Within r²SCAN with HSE06 band edges, a LaB6/Ga2AsP(110) stack (remark: this method failed its lab check) is found to have a φBn of 0.95 eV and a φBp of 0.86 eV.
the cubic Sc3InN(100)/orthorhombic Ba2ZnBi2(010) interface was studied in r²SCAN+rVV10 (remark: this method failed a lab check: work of separation), where its work of separation equals 0.94 J/m^2.
Within r²SCAN+rVV10 with HSE06 band edges, Cu(111) on Hf-ended SrHfO3(101) (orthorhombic perovskite structure) is found to have a φBn of 2.77 eV.
Pm-3m MgPd(100) on P21/c NdSe2(100) was studied in r²SCAN+rVV10 (remark: this method failed a lab check: work of separation), where its work of separation equals 1.64 J/m^2.
Tl in the Au matrix was studied in r2SCAN, where its d(SFE)/dc equals -4.287 mJ/m² per at.%, its stacking fault energy of the pure metal equals 32.428 mJ/m² and its solute relaxation volume equals 6.895 Å³.
Within r²SCAN+rVV10 with HSE06 band edges, orthorhombic Na2PtO2(010) covered by cubic MnO(100) is found to have a VBO (film − the substrate) of -0.05 eV and a CBO (film − the substrate) of -0.23 eV.
Within r²SCAN+rVV10, Re(0001) deposited on CdF2(110) (remark: this method failed a lab check: a work of adhesion's change between two substrates) is found to have a work of separation of 1.27 J/m^2, a metal–substrate work of adhesion Wa (not exceeding 2σ_metal) of 1.27 J/m^2 and a Young–Dupré contact angle of 127 °.
Within r²SCAN+rVV10, the cubic Ba3SnO(110)/orthorhombic Ti3B4(001) interface is found to have a work of separation of 0.96 J/m^2, a d_min (film–substrate) of 2.70 Å and a contact potential Vc of -2.13 eV.
P42/nmc ZrO2(101) on I41/amd YVO4(100) was studied in r²SCAN+rVV10, where its work of separation equals 1.25 J/m^2, its d_min (film–substrate) equals 2.10 Å and its interface dipole barrier equals -0.34 eV.
an AuGa/ZnO(10-10) stack was studied in r2SCAN, where its areal energy density of the interface equals 0.77 J/m^2.
I4/mmm ZrAl3(001) on P42/mnm TaO2(110) was studied in r²SCAN+rVV10, where its work of separation equals 1.78 J/m^2, its d_min (film–substrate) equals 1.75 Å and its contact potential Vc equals 0.64 eV.
Nb(110) on TaN-ended Ta2N(11−21) (ε-Fe2N structure) was studied in r²SCAN+rVV10, where its work of separation equals 4.21 J/m^2, its metal–substrate work of adhesion Wa (not exceeding 2σ_metal) equals 4.21 J/m^2, its Young–Dupré contact angle equals 46 ° and its vertical distance across the interface equals 2.19 Å.
Within r²SCAN with hybrid band edges, a film of Si0.9Ge0.1O2 on InGaAs2 (remark: a learned potential made the glass; this method failed its lab check) is found to have a conduction band offset (insulator minus the semiconductor) of 4.297 eV and a valence band offset (barrier for holes from the semiconductor into the insulator) of 4.426 eV.
amorphous Hf0.7Nb0.3O1.56N0.39 on GaN was studied in dielectric-dependent PBE0 (remark: a learned potential made the glass), where its calculated dielectric film band gap (Eg) equals 4.106 eV.
P63/mmc NiSb(10-10) on Pnma Sb2S3(101) was studied in r²SCAN+rVV10 (remark: this method failed a lab check: work of separation), where its work of separation equals 0.49 J/m^2.
the Al0.8125Ga0.1875N/AlN heterojunction, (10−10) orientation, at the in-plane lattice constant of AlN was studied in HSE06 + SOC (remark: this method failed a lab check: barrier for holes), where its VBO (first layer − the second layer) equals 0.174 eV.
P4/nmm HfSiS(001) on I-42m Cu2HgGeS4(001) was studied in r²SCAN+rVV10 with HSE06 band edges (remark: this method failed a lab check: a barrier's change between two metals on one substrate), where its φBn equals 0.60 eV and its φBp equals 0.48 eV.
tetragonal AgAlS2(101) covered by tetragonal MgGeP2(101), lattice match 2 was studied in r²SCAN+rVV10 with HSE06 band edges (remark: this method missed its lab check), where its VBO (film − the substrate) equals 0.45 eV and its CBO (film − the substrate) equals -0.65 eV.
HfIr3 on c-BN(001) was studied in r2SCAN, where its areal energy density of the interface equals 3.93 J/m^2.
the KNbO3/Ba0.5Pb0.5TiO3 heterojunction, (001) orientation, at the in-plane lattice constant of KNbO3 was studied in a dielectric-dependent hybrid + SOC, where its VBO (first layer − the second layer) equals -0.678 eV, its calculated band gap Eg of the first layer equals 2.889 eV and its calculated band gap Eg of the second layer equals 2.592 eV.
largely disordered Ba3Ta on a HfO2 substrate was studied in r2SCAN (remark: a learned potential made the glass; this method failed its lab check), where its gate electrode EWF equals 3.462 eV.
Within a dielectric-dependent hybrid + SOC, BaHf0.25Sn0.75O3/La0.5Bi0.5YO3 on BaHf0.25Sn0.75O3(001) is found to have a VBO (first layer − the second layer) of -1.623 eV, a calculated band gap Eg of the first layer of 4.521 eV and a calculated band gap Eg of the second layer of 4.038 eV.
a PtSi/N-terminated diamond(100) stack was studied in r2SCAN, where its areal energy density of the interface equals 3.07 J/m^2.
Within HSE06, tetragonal CdSiAs2(110) covered by tetragonal AgGaSe2(110), lattice match 3 (remark: this method missed its lab check) is found to have a VBO (film − the substrate) of -0.50 eV and a CBO (film − the substrate) of -0.57 eV.